DFT results

## Zr2Zn3 [#127]
r²SCAN+D3(BJ)-ATM results
formation energy per atom: -0.33 eV per atom

## ordered Sn0.125Ge0.75Si0.125 [#146]
r2SCAN meta-GGA results
lattice constant a: 10.06 Å
lattice parameter c: 5.917 Å

## Ag2InGaTe4 [#121], (100) face, 6.3 Å thick film
HISS results
CBM depth below vacuum: 3.62 eV

## VMo3 [#225], Ti_V center, 1 out of 8
SevenNet-0 (machine-learned potential) results
ΔE_sub: -0.22 eV

## rhombohedral Al4C3 [R-3m], Bi substituting for Al (site 1 of 2), 1 in 28
r2SCAN meta-GGA results
lattice constant a: 3.379 Å
lattice parameter c: 25.01 Å
⟨d_NN⟩ (dopant site, 4-fold coordination): 2.308 Å
volumetric strain based on volume per atom: 3.038 %

## Th3P4-type La3Se4, Ba_La center, 1 out of 12
N12 results
ΔE_sub: 0.14 eV

## Ti2Te [#12], (001) face, 9.4 Å thick film
vdW-DF-C09 results
work function Φ: 3.61 eV

## GeSi5 [P-6m2], Ga substituting for Si (site 2 of 5), 1 in 40
GGA-PBEsol results
ΔE_sub: 0.30 eV

## ordered Cs1.5Na1.5As [#166], Li_i^{0} center, relative to the pure elements, supercell of 32 atoms
HSE06 hybrid DFT results
remark: doubtful: it includes the strain energy of another functional's geometry
defect formation energy: 0.23 eV

## TiFe7 [#229], V_Fe^{0} center (next to 6 Fe and 2 Ti), 32-site supercell, μ_Ti at the Ti-rich limit
GGA-PBEsol results
remark: doubtful
defect formation energy: 1.95 eV

## TaIr4Al5 [P4/mmm], Zr substituting for Ta, 1 in 4
r2SCAN meta-GGA results
density of electronic states g(E) within roughly 0.4 eV on either side of the Fermi level: 0.235 states/eV per atom

## Sc6As3PS2 [#12], S_As^{0} center (site 1 of 2), periodic cell with 36 atoms
r2SCAN meta-GGA results
density of electronic states g(E) within roughly 0.4 eV on either side of the Fermi level: 0.324 states/eV per atom

## Hf3ZrSeTe7 [#8], free-standing 2D crystal, N = 2 layers
r²SCAN+rVV10 results
density of electronic states g(E) within roughly 0.2 eV on either side of the Fermi level: 0.134 states/eV per atom

## Zr2Se [#194], (11-20) face, 5.2 Å thick film
GGA-PBEsol results
work function Φ: 3.66 eV

## MgRh4Se8 [#216], (001) face, 5.2 Å thick film
rMS-RPBEl results
remark: doubtful: it includes the strain energy of another functional's geometry
specific surface energy: 0.29 J m⁻²

## In3PSb2 [#164]
GGA-PBEsol results
density of electronic states g(E) within roughly 0.4 eV on either side of the Fermi level: 0.477 states/eV per atom